r2SCAN+rVV10 predicts that the band of the symmetric C-H stretch of CH2 bonded to C and O (the lower in wavenumber of 2 such; one mode per cell) at the reacting site after the step O-HfCl3* + glycol → O-HfCl2(OCH2CH2OH)* + HCl (earlier: HfCl4 binds at O-H and loses Cl as HCl) on α-cristobalite SiO2(101) with a single-silanol density of 4.9 nm⁻² (in-plane cell area of 1.6 nm²) (remark: such values missed their lab check in r2SCAN+rVV10; the product may have lower forms) has an ω_harm of 2994 cm^-1, an anharmonic frequency (Morse estimate) of 2863 cm^-1 and a harmonic band position after H → D exchange of 2178 cm^-1.

HSE06 at r2SCAN's lattice predicts that Fe on Ga's site next to S on N's site in wurtzite GaN (P63mc) (charge 0, Cs symmetry, local vibrational mode: the highest of 3, mainly a stretch of Ga-S, in a phonon gap) (remark: its lab check passed, but had no case like this) has a harmonic vibrational wavenumber of 415 cm^-1.

DFT (PBEsol) predicts that the band of the Al-C stretch of CH3 bonded to Al (mixed with the skeletal bend at Al bonded to two C and two O; rock of CH3 bonded to Al; one mode per cell) at the reacting site after the step O-H* + AlMe3 → O-AlMe2* + CH4 on hydroxylated m-HfO2(-111) surface (OH coverage: 2.3 nm⁻² terminal, 2.3 nm⁻² bridging) (in-plane cell area of 1.3 nm²) (remark: such values missed their lab check in r2SCAN+rVV10; the product may have lower forms) has an ω_harm of 652 cm^-1.

rev-vdW-DF2 predicts that the band of the O-H stretch of OH bonded to Hf and Zr (one mode per cell) at the reacting site after the step O-HfCl3* + H2O → O-HfCl2(OH)* + HCl (earlier: HfCl4 binds at O-H and loses Cl as HCl) on (-111) facet of monoclinic ZrO2 hydroxylated to 4.5 bridging OH sites per nm² (in-plane cell area of 1.3 nm²) (remark: such values missed their lab check in r2SCAN+rVV10; the product may have lower forms) has an ω_harm of 3610 cm^-1.

r2SCAN+rVV10 gives the band of the Sn-H stretch of SnH bonded to three Si (one mode per cell) at the reacting site after the step GeH4(g) → GeH3* + H* (at the two atoms of one dimer (bare Si and bare Sn)) on adsorbate-free Si(001)-(2x1) (in-plane cell area of 2.4 nm²) (remark: the product may have lower forms) an ω_harm of 1869 cm^-1, an anharmonic frequency (Morse estimate) of 1802 cm^-1 and a harmonic band position after H → D exchange of 1327 cm^-1.

r2SCAN+rVV10 gives the band of the Sn-O stretch of OH bonded to Sn (one mode per cell) at the reacting site after the step O-SnMe3* + H2O → O-SnMe2(OH)* + CH4 (earlier: SnMe4 binds at O-H and loses Me as CH4) on amorphous InGaZnO4 with 6.9 OH per nm² (1.2 nm² cell) (remark: such values missed their lab check in r2SCAN+rVV10; one small patch, and a learned potential made the glass; the product may have lower forms) an ω_harm of 586 cm^-1 and a harmonic band position after H → D exchange of 594 cm^-1.

r2SCAN+rVV10 predicts that the band of the C-C stretch of CH3 bonded to C (mixed with the N-C stretch of CH3 bonded to N; one mode per cell) at the reacting site after the step N-Hf(NH2)(NEtMe)2* + NH3 → N-Hf(NH2)2(NEtMe)* + HNEtMe (earlier: Hf(NEtMe)4 binds at N-H and loses NEtMe as HNEtMe, then NH3 replaces the grafted group's NEtMe with NH2, releasing HNEtMe) on β-Si3N4(0001) with 6.0 NH2 and 6.0 NH per nm² (1.5 nm² cell) (remark: such values missed their lab check in r2SCAN+rVV10; the product may have lower forms) has an ω_harm of 1046 cm^-1.

r2SCAN meta-GGA gives N substituting for O next to Si substituting for Y in bixbyite yttrium(III) oxide (charge +2, C1 symmetry, local vibrational mode: the 2nd highest of 5) (remark: its lab check passed, but had no case like this) a harmonic vibrational wavenumber of 815 cm^-1, a wavenumber ν̃ in the harmonic approximation (Si-30 replacing Si-28 on the defect's Si site) of 804 cm^-1, a ν̃_harm (¹⁴N → ¹⁵N at the defect's N) of 813 cm^-1 and a ¹⁸O-labelled mode wavenumber in the harmonic approximation (label replacing one ¹⁶O at 1.67 Å from the Si of the defect) of 800 cm^-1.

HSE06 at r2SCAN's lattice predicts that a C antisite on the Si site next to Sc substituting for Si in 4H-carborundum (#186) (4H polytype, charge -1, C1 symmetry, local vibrational mode: the 3rd highest of 5, in a phonon gap) (remark: its lab check passed, but had no case like this) has a vibrational wavenumber in the harmonic approximation using a cell with 96 sites and a single k point of 710 cm^-1.

HSE06-D3(BJ) predicts that the band of the Al-N stretch of NH2 bonded to Al (mixed with the motion of the slab's own bonds; the lower in wavenumber of 2 such; 5 modes per cell) at the reacting site before the step N-H* + HfCl4 → N-HfCl3* + HCl on AlN(10-10) with 1 ML NH2 atop surface Al and 1 ML H atop surface N (one per site) (in-plane cell area of 0.9 nm²) has an intensity-weighted average harmonic wavenumber of 717 cm^-1.